Calculated properties

HISS gives V_Ge near the interface of Si0.5Ge0.5 grown pseudomorphically on Si(001) (3.5 Å into the Si0.5Ge0.5 from interface 1, at a site bonded to 2 Ge + 2 Si) (remark: one site in one model; shallow levels aren't counted; a nearby site is lower; a lower state of another sort isn't counted) a stable charge state at the VBM of Si0.5Ge0.5 of 0.00 e and a thermodynamically stable charge state at E_F = E_CBM in Si0.5Ge0.5 of -2 e.